First-principles data

formula  case  method  remark  result
α-cristobalite SiO2(101) with 2.4 OSiMe3 and 2.4 OH per nm²  C atom (in a molecule with no bond to the surface; bonded to 2 H and 2 C) of intact adsorbed (3-aminopropyl)triethoxysilane, coverage 0.61 per nm²  HSE06 ΔSCF on r²SCAN+rVV10 geometries  not checked against measurements; one of several forms of this termination  core-level C 1s binding-energy shift (relative to C bonded to 2 H and 2 C in gaseous APTES) -0.48 eV
hydroxylated monoclinic HfO2(-111), with 2.3 terminal OH, 2.3 bridging OH and 2.3 H2O per nm²  C atom (in C4H12NSi; bonded to 3 H and C; one of 2 alike) of the adsorbed product of the step O-H* + SiH2(NEt2)2 → O-SiH2(NEt2)* + HNEt2, coverage 0.76 per nm²  HSE06 ΔSCF on r²SCAN+rVV10 geometries  not checked against measurements; the product may have lower forms  C 1s CLS referenced to C bonded to 3 H and C in the free SiH2(NEt2)2 molecule -0.41 eV
β-Si₃N₄(0001) surface with 6.0 F and 6.0 NH per nm²  C atom (bonded to 3 H and Al; one of 3 alike) of intact adsorbed AlMe3, θ = 0.67 nm⁻²  PBEsol ΔSCF on r²SCAN+rVV10 geometries  not checked against measurements; at best metastable, as a reacted form is lower  C 1s core-level shift with respect to C bound to 3 H and Al in gaseous TMA -1.32 eV